m-HfO2, nickel at the hafnium position, charge +2, spin 1, about C1 symmetry, nucleus: Ni with 6 O at 1.84 to 2.01 Å, part of the defect, 1.94 Å from the atom with the most spin
functional: hybrid DFT (HSE06)
remark: transition-metal guests' couplings missed their lab check; a lower, rearranged state exists; much of the isotropic part may be the PAW potential's error; the orbital term is left out, and may be large
⁶¹Ni principal hyperfine coupling constant of smallest magnitude: 7.87 MHz
⁶¹Ni A-tensor principal value (middle by magnitude): 8.39 MHz
⁶¹Ni principal hyperfine coupling constant (largest in magnitude): 10.2 MHz
core-polarization contribution to the ⁶¹Ni isotropic hyperfine coupling constant: -2.09 MHz